- N loss from adsorbed MoN(PF3)2 to give Mo(PF3)2* and N* on β-Mo2N(001) with Mo/N termination: rev-vdW-DF2 length of the breaking Mo-N bond in the transition state 2.76 Å, ν‡ (magnitude of the imaginary frequency, fixed slab) 100 cm-1, Bader charge on the adsorbate in the transition state (net) -1.81 e, ΔE_ZPE‡ for the forward reaction -0.03 eV